At the r2SCAN meta-GGA level, a neutral La-site vacancy (VLa) in AlGeLa (No. 109) (La-rich regime) shows an energy of formation with atoms fixed at their unrelaxed positions of 4.22 eV.

According to r2SCAN meta-GGA, a neutral Ni vacancy in CoNi7Si8 (P-1) (site 2i at 0.29 0.6 0.38, Ni-rich) has an energy of formation with atoms fixed at their unrelaxed positions of 2.33 eV and a change in total magnetization of 0.0 μ_B.

According to r2SCAN meta-GGA, a neutral Zr-site vacancy (VZr) in Al4C6Zr3 (No. 166) (Wyckoff 6c, x = 0, y = 0, z = 0.39, zirconium-rich) has an energy of formation with atoms fixed at their unrelaxed positions of 9.87 eV and a change in total magnetization of 0.0 μ_B.

At the r2SCAN meta-GGA level, a neutral S-site vacancy (VS) in AlLa3S7Ti (No. 173) (Wyckoff 6c, x = 0.1, y = 0.58, z = 0.28, sulfur-rich) shows an energy of formation with atoms fixed at their unrelaxed positions of 4.33 eV and a change in total magnetization of 0.0 μ_B.

According to r2SCAN meta-GGA, a neutral Hf vacancy in Hf2Mn3Fe (R-3m) (Hf-rich) has an energy of formation with atoms fixed at their unrelaxed positions of 3.94 eV and a change in total magnetization of 0.4 μ_B.

According to r2SCAN meta-GGA, a neutral Ti vacancy in Mg2Ti3O8 (P63mc) (Ti-rich) has an energy of formation with atoms fixed at their unrelaxed positions of 16.56 eV and a change in total magnetization of 2 μ_B.

According to r2SCAN meta-GGA, a neutral Co vacancy in Heusler Co2MnSi (Fm-3m) (Co-rich) has an energy of formation with atoms fixed at their unrelaxed positions of 2.07 eV and a change in total magnetization of -3 μ_B.

At the r2SCAN meta-GGA level, a neutral Ga-site vacancy (VGa) in Ca3Ga2O12Si3 garnet (Ga-rich regime) shows an energy of formation with atoms fixed at their unrelaxed positions of 11.68 eV and a change in total magnetization of 1 μ_B.

According to r2SCAN meta-GGA, a neutral O vacancy in Ba3Y2Cu2PtO10 (C2/m) (site 8j at 0.02 0.28 0.72, O-rich) has an energy of formation with atoms fixed at their unrelaxed positions of 3.76 eV and a change in total magnetization of 0.0 μ_B.

According to r2SCAN meta-GGA, a neutral Fe-site vacancy (VFe) in Al3B2Fe4 (No. 123) (4j site at (0.32, 0.32, 0), Fe-rich conditions) has an energy of formation with atoms fixed at their unrelaxed positions of 1.58 eV and a change in total magnetization of 0.6 μ_B.

According to r2SCAN meta-GGA, a neutral F vacancy in Ba3SrN2F2 (Cm) (site 2a at 0.34 0 0.13, F-rich) has an energy of formation with atoms fixed at their unrelaxed positions of 6.39 eV and a change in total magnetization of 1 μ_B.

According to r2SCAN meta-GGA, a neutral vanadium-site vacancy (v_V) in CGeV2 (No. 194) (V-rich regime) has an energy of formation with atoms fixed at their unrelaxed positions of 3.17 eV and a change in total magnetization of 0.0 μ_B.

According to r2SCAN meta-GGA, a neutral C-site vacancy (VC) in CMo2 (No. 60) (C-rich regime) has an energy of formation with atoms fixed at their unrelaxed positions of 1.15 eV and a change in total magnetization of 0.0 μ_B.

According to r2SCAN meta-GGA, a neutral Ca-site vacancy (VCa) in two-layer pseudowollastonite (CaO3Si) (Wyckoff 4c, x = 0.25, y = 0.25, z = 0, calcium-rich) has an energy of formation with atoms fixed at their unrelaxed positions of 12.33 eV and a change in total magnetization of 2 μ_B.

At the r2SCAN meta-GGA level, a neutral C vacancy in V8C7 (P4332) (site 12d at 0.12 0.37 0.88, C-rich) shows an energy of formation with atoms fixed at their unrelaxed positions of 1.33 eV and a change in total magnetization of 0.0 μ_B.

At the r2SCAN meta-GGA level, a neutral O-site vacancy (VO) in monoclinic LaO4Ta (4e site (0.16, -0.01, 0.14), under O-rich conditions) shows an energy of formation with atoms fixed at their unrelaxed positions of 6.68 eV and a change in total magnetization of 0.0 μ_B.

At the r2SCAN meta-GGA level, a neutral O-site vacancy (VO) in Bi2Ca2O5 (No. 14) (4e site (0.31, 0.68, 0.94), under O-rich conditions) shows an energy of formation with atoms fixed at their unrelaxed positions of 4.03 eV and a change in total magnetization of 0.0 μ_B.

According to r²SCAN+rVV10, a neutral S-site vacancy (VS) in ottemannite S3Sn2 (No. 62) (Wyckoff 4c, x = 0.28, y = 0.25, z = 0.71, sulfur-rich) has an energy of formation with atoms fixed at their unrelaxed positions of 2.57 eV and a change in total magnetization of 0.0 μ_B.

According to r2SCAN meta-GGA, a neutral Cu vacancy in La3CuGeS7 (P63) (Cu-rich) has an energy of formation with atoms fixed at their unrelaxed positions of 1.97 eV.

According to r2SCAN meta-GGA, a neutral vanadium-site vacancy (v_V) in CSiV3 (No. 63) (Wyckoff 4c, x = 0, y = 0.05, z = 0.25, vanadium-rich) has an energy of formation with atoms fixed at their unrelaxed positions of 3.52 eV and a change in total magnetization of 0.0 μ_B.

At the r2SCAN meta-GGA level, a neutral Ge-site vacancy (VGe) in Ge2O12Y5 (No. 12) (Ge-rich regime) shows an energy of formation with atoms fixed at their unrelaxed positions of 11.53 eV and a change in total magnetization of -2.5 μ_B.

At the r2SCAN meta-GGA level, a neutral W-site vacancy (VW) in B19 IrW (W-rich regime) shows an energy of formation with atoms fixed at their unrelaxed positions of 3.64 eV and a change in total magnetization of 0.0 μ_B.

At the r2SCAN meta-GGA level, a neutral P vacancy in MgCdGe2P4 (I-4) (P-rich) shows an energy of formation with atoms fixed at their unrelaxed positions of 2.62 eV and a change in total magnetization of 1 μ_B.

According to r2SCAN meta-GGA, a neutral Ba-site vacancy (VBa) in orthorhombic BaGeO3 (Ba-rich regime) has an energy of formation with atoms fixed at their unrelaxed positions of 11.83 eV and a change in total magnetization of 2 μ_B.